At the r2SCAN level, RuBaO₄ [I4₁/a] shows a MFP below which phonons contribute 50% of κ_lat at 300 K (r²SCAN, BTE) of 8.7 nm and a fractional four-phonon contribution to the inverse lifetime of heat-carrying phonons at 300 K from Boltzmann transport theory at the r2SCAN level of 22.6 %.
At the r2SCAN level, stannite-type HgCu₂GeTe₄ shows a MFP below which phonons contribute 50% of κ_lat at 300 K (r²SCAN, BTE) of 92.4 nm and a fractional four-phonon contribution to the inverse lifetime of heat-carrying phonons at 300 K from Boltzmann transport theory at the r2SCAN level of 18.8 %.